DFT results

compound	space group	case	functional	(−1/−2) thermodynamic transition level below the conduction band edge [eV]
WMoS4	Cmm2	Ni on W's site	HSE06	0.49